r²SCAN gives KPr2TaO6 (C2/m) an atomic volume of 15.5 Å^3/atom. r2SCAN+rVV10 gives Rb₃SbO₃Se (R3c) an atomic volume of 25.6 Å^3/atom.